First-principles data

| crystal | symmetry | system | theory | result |
|---|---|---|---|---|
| LiCaCu4 | Cmmm | +0.5% biaxial strain in the (100) plane | DFT (PBE) | DOS near EF (about ±0.2 eV) 0.395 states/eV per atom; energy difference ΔE with respect to the unstrained lattice 0.189 meV/atom; average in-plane stress (tensile positive) 0.410 GPa |
| MoB2 | P63/mmc | - | r²SCAN+rVV10 | DOS near EF (about ±0.2 eV) 0.182 states/eV per atom |